(101)-oriented alpha-cristobalite SiO2 with 4.9 Q3 Si-OH surface sites per nm², band of the O-H stretch of hydrogen-bonded OH bonded to Si (one mode per cell) at the reacting site after the step O-H* + Hf(NEt2)4 → O-Hf(NEt2)3* + HNEt2, 1.6 nm² cell; rev-vdW-DF2 (remark: not checked against measurements; the product may have lower forms); IR intensity per cell with the field normal to the surface: 630 km/mol
otherwise H-terminated Si(111), band of the Si-H stretch of SiH bonded to three Si (one mode per cell) at the reacting site after the step Si2H6(g) → Si2H5* + H* (at two neighbouring top atoms (bare Si and bare Si)), 1.2 nm² cell; rev-vdW-DF2 (remark: not checked against measurements; the product may have lower forms); IR intensity per cell with the field normal to the surface: 9.3 km/mol